SnH4 in C2/c (at 3 GPa) was studied in HSE06+D3, where its volume per atom equals 12 Å^3/atom. Within MACE-MPA-0 (machine-learned potential), monoclinic Ag2Fe2SeTe3 in C2 (remark: not the ground state) is found to have a G_VRH of 10.99 GPa, a Young's modulus E in the Hill approximation of 30.26 GPa, a Voigt-Reuss-Hill Poisson ratio ν_VRH of 0.377, an isotropic aggregate V_P of 3.106 km s⁻¹, a shear sound speed (polycrystalline) of 1.381 km s⁻¹ and a θ_D from elastic constants of 152.0 K. Within LDA+U, Cu2SiO4 in I-42d (-0.8% biaxial strain in the (001) plane) is found to have a highest spin magnetic moment among all atomic sites of 0.687 Bohr magnetons. tetragonal BaMg2InGa in I4mm was studied in PBEsol, where its single-crystal elastic constant C33 equals 63.08 GPa, its single-crystal elastic constant C44 equals 30.24 GPa, its direction-averaged ω_p equals 4.504 eV, its bare in-plane plasma frequency ω_p,ab equals 4.099 eV, its free-carrier plasma energy in the c direction equals 5.221 eV and its direction-averaged resistivity scaling figure of merit (ρ_0λ) equals 17.32 10⁻¹⁶ Ω m². monoclinic Al2O3 in C2/m was studied in PBEsol, where its static dielectric constant κ equals 26. Experiment gives Al2O3 (phase not stated) a static permittivity of 9.9 (ceramic, at 1 MHz). monoclinic Cu2ZnSiSSe3 in Cm was studied in HSE06, where its theoretical direct gap E_g,dir equals 1.782 eV. Within PET-MAD-S 1.6 (machine-learned potential), monoclinic TiV3Mo2Ru2N4 in C2 is found to have a volume per atom of 11 Å^3/atom. hexagonal GaAlS2 in P-6m2 was studied in r²SCAN+D3(BJ), where its lowest q = 0 optical phonon frequency ν_opt (minus sign if imaginary) equals 25.32 1/cm. Mo2TaW2N5 in P3m1 was studied in r²SCAN, where its density equals 13.10 g/cm^3, its average nearest-neighbor distance ⟨d_NN⟩ equals 2.172 Å, its unit cell dimension a equals 2.877 Å, its c equals 14.33 Å and its average Mo-site bond length (6 nearest neighbors) equals 2.206 Å. trigonal Ga4Al4TeSe7 in P3m1 (uniaxial [11-20] strain of +1%) was studied in r²SCAN+D3(BJ), where its mean strain normal to the load axis equals -0.233 %. Within LDA, monoclinic NiGe3Se2Te2 in Cm (remark: doubtful: it includes the strain energy of another functional's geometry) is found to have a formation energy per atom of -0.1 eV per atom. Within LDA, Ir4Ga3Si in P4/mmm is found to have a formation energy per atom of -0.4 eV per atom. tetragonal NbTa4 in I4/mmm was studied in SevenNet-0 (machine-learned potential), where its bulk modulus B_0 equals 194 GPa. cubic Ni3AgN in Pm-3m (-1.5% (001) biaxial strain) was studied in r²SCAN+rVV10, where its theoretical bandgap energy equals 0.0 eV. trigonal PdAg2Br6 in P-31m was studied in PBEsol, where its formation energy per atom equals -0.4 eV per atom. hexagonal BaHfAs2 in P6_3/mmc was studied in PET-OMat-S (machine-learned potential), where its single-crystal elastic constant C44 equals 49.14 GPa, its Voigt-Reuss-Hill Poisson ratio ν_VRH equals 0.259, its isotropic aggregate V_P equals 3.947 km s⁻¹, its shear sound speed (polycrystalline) equals 2.250 km s⁻¹ and its θ_D from elastic constants equals 248.7 K.